hybrid DFT (HSE06) run on VCu3 (P63/mmc) finished: ΔEf = 0.07 eV/atom